We ran DFT (r2SCAN) on Ti₃Ni₂Pt (P2/m, #10) and found that its Ti–Ni nearest-neighbor distance is 2.54 Å and its Ti–Pt nearest-neighbor distance is 2.71 Å.
When C₂₂H₂₈N₆O₈Zn (P-1, #2) is calculated with r2SCAN+rVV10, the H–O nearest-neighbor distance is 0.98 Å, the H–C nearest-neighbor distance is 1.08 Å, the C–O nearest-neighbor distance is 1.25 Å, the N–C nearest-neighbor distance is 1.32 Å, the nearest-neighbour spacing d(C–C) is 1.39 Å and the N–Zn nearest-neighbor distance is 2.09 Å.
We ran DFT (r2SCAN) on La₆C₂NSe₃ (C2/m, #12) and found that its La–N nearest-neighbor distance is 2.71 Å, its La–C nearest-neighbor distance is 2.73 Å and its La–Se nearest-neighbor distance is 3.08 Å.
When C₂₂H₂₀N₄O₆ (P-1, #2) is calculated with r2SCAN+rVV10, the H–N nearest-neighbor distance is 1.02 Å, the H–O nearest-neighbor distance is 1.04 Å, the C–H nearest-neighbor distance is 1.08 Å, the nearest-neighbour spacing d(C–C) is 1.22 Å, the C–O nearest-neighbor distance is 1.22 Å and the C–N nearest-neighbor distance is 1.33 Å.
When ZrCrB2 (Amm2) is calculated with DFT (r2SCAN), the nearest-neighbour spacing d(B–B) is 1.76 Å, the Cr–B nearest-neighbor distance is 2.14 Å and the Zr–B nearest-neighbor distance is 2.45 Å.
When K₂Ir(NH₃)Cl₅ (Pnma, #62) is calculated with DFT (r2SCAN), the N–H nearest-neighbor distance is 1.02 Å, the Ir–N nearest-neighbor distance is 2.04 Å, the H–Cl nearest-neighbor distance is 2.33 Å, the Ir–Cl nearest-neighbor distance is 2.36 Å and the K–Cl nearest-neighbor distance is 3.17 Å.
When Sc₂RuRh (Fm-3m, #225) is calculated with DFT (r2SCAN), the Sc–Rh nearest-neighbor distance is 2.77 Å and the Sc–Ru nearest-neighbor distance is 2.77 Å.
We ran DFT (r2SCAN) on SrPtIn (P2₁/m, #11) and found that its Pt–In nearest-neighbor distance is 2.78 Å and its Sr–Pt nearest-neighbor distance is 2.96 Å.
When HgNpS₂ (P-3m1, #164) is calculated with r2SCAN+rVV10, the Np–S nearest-neighbor distance is 2.70 Å and the Hg–S nearest-neighbor distance is 3.52 Å.
We ran DFT (r2SCAN) on CsBrF4 (C2/c) and found that its Br–F nearest-neighbor distance is 1.91 Å and its Cs–F nearest-neighbor distance is 3.10 Å.
When Ca2SnN (Cmcm) is calculated with DFT (r2SCAN), the Ca–N nearest-neighbor distance is 2.37 Å and the nearest-neighbour spacing d(Sn–Sn) is 2.98 Å.
We ran DFT (r2SCAN) on Y₃Al₅ (Pnma, #62) and found that its nearest-neighbour spacing d(Al–Al) is 2.67 Å and its Y–Al nearest-neighbor distance is 2.95 Å.